| Compound | Space group | System | Theory | Remark | Result |
|---|---|---|---|---|---|
| Mo4VGe3 | C2/c | neutral antisite molybdenum on the vanadium sublattice (Mo(V)), supercell size: 32 atoms, reference: pure elements | PET-MAD-S 1.6 (machine-learned potential) | - | defect formation energy 0.60 eV |
| SnIn2Te | I-42d | substitutional zinc impurity at the indium site (Zn(In)), 1 out of 16 | PET-OMat-S (machine-learned potential) | - | substitutional energy 0.26 eV |
| AgKRbP | Amm2 | neutral silver vacancy (V(Ag)), supercell size: 32 atoms, reference: pure elements | r2SCAN+D3(BJ)-ATM | - | defect formation energy 1.59 eV |
| PuK2Cl6 | C2/m | (1 1 0) surface, 5.9 Å thick film | MACE-MPA-0 (machine-learned potential) | - | surface energy γ 0.00 J m-2 |
| GaInZn2Sr | I4mm | (1 0 0) surface, 4.4 Å thick film | r²SCAN | - | ⟨dNN⟩ 2.696 Å; slab thickness d between the centres of the outermost atoms 3.175 Å; minimum nearest-neighbour distance 2.482 Å |
| Co4Rh2Ir | C2/m | - | HSE06 | - | density of electronic states g(E) within roughly 0.2 eV on either side of the Fermi level 0.414 states/eV per atom; spin polarization P close to the Fermi level -47.21 %; largest local magnetic moment (spin contribution) 2.211 Bohr magnetons |
| NbAs2 | C2/m | substitutional zirconium impurity at the niobium site (Zr(Nb)), 1 out of 16 | rev-vdW-DF2 | doubtful: it includes the strain energy of another functional's geometry | substitutional energy -0.51 eV |
| anticotunnite Li2O | - | substitutional phosphorus impurity at the oxygen site (P(O)), with 25% phosphorus | AM05 | doubtful | net magnetic moment of the simulation cell (spin only) 0.111 Bohr magnetons; largest local magnetic moment (spin contribution) 0.059 Bohr magnetons |